DFT results

Task: estimate the DFT (PBEsol) result for H atom adsorption on the (0001) surface of hexagonal elemental ruthenium (space group P63/mmc) (unreconstructed vicinal (01-19) surface, close-packed B steps (triangular microfacet) alternating with A steps, mean terrace width 10.5 Å, H adsorbed in an fcc hollow site at the terrace center, bound to 3 terrace Ru atoms, one H per 8.1 Å of step length) (remark: converged only to about 0.04 eV).
Answer: change in the work function from the clean surface's -0.04 eV

Task: estimate the DFT (PBEsol) result for the Mn impurity on the (111) surface of cubic copper (space group Fm-3m) (stepped (557) surface, no reconstruction, close-packed A steps separated by 12.4 Å terraces, one step-edge Cu replaced by Mn every 7.6 Å along the edge) (remark: converged only to about 0.04 eV).
Answer: change in the work function from the clean surface's -0.05 eV

Q: What does DFT (PBEsol) give for the W impurity on the (110) surface of cubic molybdenum (space group Im-3m) (stepped (5 4 -1) surface without reconstruction, 11.5 Å terraces, steps parallel to [1-11], one first-layer Mo at the terrace center replaced by W for every 8.1 Å of step) (remark: converged only to about 0.04 eV)?
A: The change in the work function from the clean surface's is 0.02 eV.